Calculated properties

1. MnNiCu₂(100) surface [No. 119], slab thickness = 3.6 Å: HSE06 (remark: doubtful: it includes the strain energy of another functional's geometry) surface energy γ 1.50 J/m2
2. Mg₂Ga₂S₂Se₃, Cl replacing S (Cl_S) in a sheet, 12.5% Cl substitution: PBEsol computed largest energy gap near the Fermi level 0.750 eV, computed HOMO-LUMO gap 0.000 eV